With r²SCAN+U, we obtain for Ba2NiFe10Sn2O22 (P-3m1) (remark: without LO-TO splitting) a highest optical phonon frequency at Γ of 741 cm-1.
Calculations on hexagonal CaPdTe (P63/mmc) with DFT (r2SCAN) (remark: has imaginary modes; without LO-TO splitting) yield a highest optical phonon frequency at Γ of 225 cm-1.
With DFT (r2SCAN), we obtain for hexagonal La4MnOSe6 (P63mc) (remark: without LO-TO splitting) a highest optical phonon frequency at Γ of 345 cm-1.
Calculations on CaGa2Te4 (I422) with r²SCAN+rVV10 (remark: without LO-TO splitting) yield a highest optical phonon frequency at Γ of 238 cm-1.
Calculations on tetragonal Sr3MnTiO7 (I4mm) with r²SCAN+U (remark: without LO-TO splitting) yield a highest optical phonon frequency at Γ of 673 cm-1.
Calculations on cubic Cs2ZnOs(CN)6 (Fm-3m) with DFT (r2SCAN) (remark: has imaginary modes; without LO-TO splitting) yield a highest optical phonon frequency at Γ of 2212 cm-1.
With r²SCAN+rVV10, we obtain for CuAlP2Se6 (R3) (remark: without LO-TO splitting) a highest optical phonon frequency at Γ of 486 cm-1.
With DFT (r2SCAN), we obtain for orthorhombic SrAg6O4 (Pnna) (remark: without LO-TO splitting) a highest optical phonon frequency at Γ of 536 cm-1.
With r²SCAN+U, we obtain for infinite-layer SrFeO2 (remark: without LO-TO splitting) a highest optical phonon frequency at Γ of 520 cm-1.
With DFT (r2SCAN), we obtain for trigonal BaPdRuO6 (P312) (remark: has imaginary modes; without LO-TO splitting) a highest optical phonon frequency at Γ of 677 cm-1.
Calculations on MnPt3O6 (Cmmm) with r²SCAN+U (remark: without LO-TO splitting) yield a highest optical phonon frequency at Γ of 714 cm-1.
Calculations on FeBON (P4/nmm) with DFT (r2SCAN) (remark: has imaginary modes; without LO-TO splitting) yield a highest optical phonon frequency at Γ of 1168 cm-1.